Simulation summary

Calculations on chlorine incorporated in place of oxygen in an amorphous Ga-Zn-O network (Ga-to-Zn ratio of 1 to 2) (mean over sites) with HSE06 (remark: a learned potential made the glass; not checked against measurements; a lower hop is often missed; one hop doesn't show how mobile it is) yield a lowest single-hop barrier (charge +1, Cl moves to another place) of 1.86 eV.

With HSE06 (relaxed in HSE06), we obtain for interstitial N2 in amorphous In-Zn-O (In:Zn = 1:1) (mean over sites beside voids) (remark: a learned potential made the glass; not checked against measurements; a lower hop is often missed; one hop doesn't show how mobile it is) a lowest single-hop barrier (charge 0, N2 moves to another place) of 1.60 eV.

With HSE06, we obtain for oxygen vacancy in amorphous indium–gallium–zinc oxide (In:Ga:Zn atomic ratio 3:2:1) (mean over 3 sites with 1 In + 2 Ga + 1 Zn around the O site) (remark: a learned potential made the glass; not checked against measurements) a lowest single-hop barrier (charge +2, the vacancy moves) of 0.58 eV.

With r²SCAN, we obtain for interstitial F in amorphous In-Zn oxide (In:Zn = 2:1) (mean over sites) (remark: a learned potential made the glass; not checked against measurements; a lower hop is often missed; one hop doesn't show how mobile it is) a lowest single-hop barrier (charge -1, F moves to another place) of 0.96 eV.

Calculations on an interstitial O2 molecule in amorphous In-Ga oxide (In:Ga = 1:1) (mean over sites beside voids) with DD-PBE0 (remark: a learned potential made the glass; not checked against measurements; only 4 of 8 sites gave a value; it may sooner change its charge at most sites; a lower hop is often missed; one hop doesn't show how mobile it is; the sites that gave a value needn't be typical) yield a lowest single-hop barrier (charge 0, O2 moves to another place) of 2.63 eV.

With HSE06, we obtain for fluorine interstitial defect in amorphous In-Ga-Zn oxide of metal composition In:Ga:Zn = 1:3:2 (mean over 5 sites with 1 Ga + 1 Zn around the defect's anion) (remark: a learned potential made the glass; not checked against measurements; a lower hop is often missed; one hop doesn't show how mobile it is) a lowest single-hop barrier (charge -1, F moves to another place) of 1.26 eV.

With r²SCAN, we obtain for H at an interstitial site in amorphous In-Ge oxide (In:Ge = 5:1 at. ratio) (mean over sites) (remark: a learned potential made the glass; not checked against measurements; only 5 of 18 sites gave a value; in r2SCAN it would probably ionise first at some sites) a lowest single-hop barrier (charge -1, from H on metal to a hydroxyl) of 0.58 eV.

With HSE06, we obtain for interstitial hydrogen in amorphous InGaZnO4 (mean over 9 sites with 2 In around the site) (remark: a learned potential made the glass; not checked against measurements; in r2SCAN it would probably ionise first at some sites) a lowest single-hop barrier (charge -1, H moves among the metals) of 0.84 eV.

Calculations on an O vacancy with one H inside, in amorphous GaZnO (cation ratio Ga:Zn = 1:5) (mean over 5 sites with 1 Ga + 3 Zn around the site) with HSE06 (remark: a learned potential made the glass; not checked against measurements) yield a lowest single-hop barrier (charge +1, from H on metal to a hydroxyl) of 1.36 eV.

Calculations on O-site vacancy in 2:1 In:Al amorphous oxide (cation atomic ratio) (mean over 3 sites with 2 In + 1 Al around the O site) with HSE06 (remark: a learned potential made the glass; not checked against measurements) yield a lowest single-hop barrier (charge +2, the vacancy moves) of 0.70 eV.

With HISS, we obtain for an O vacancy with one H inside, in amorphous InWO (cation ratio In:W = 14:1) (mean over sites) (remark: a learned potential made the glass; not checked against measurements; only 6 of 12 sites gave a value; in r2SCAN it would probably ionise first at most sites) a lowest single-hop barrier (charge +1, from H on metal to a hydroxyl) of 1.58 eV.

With HSE06 (relaxed in HSE06), we obtain for H at an interstitial site in amorphous Ga-Sn oxide (Ga:Sn = 1:1 at. ratio) (mean over sites) (remark: a learned potential made the glass; not checked against measurements; only 5 of 12 sites gave a value) a lowest single-hop barrier (charge -1, from H on metal to a hydroxyl) of 0.61 eV.